Calculated properties

According to r2SCAN, AlPt4Ge3 (space group Pm, no. 6) has a mean E_vac for a set of vacancies of 1.06 eV. According to r2SCAN, Cu7Al (space group Fm-3m) has a mean E_vac for a set of vacancies of 1.05 eV. According to r2SCAN, In3Pt12Ti (space group P4/mmm, no. 123) has a mean E_vac for a set of vacancies of 1.07 eV. At the r2SCAN level, Ti3Nb3Sn2 (space group R32) shows a mean E_vac for a set of vacancies of 1.94 eV.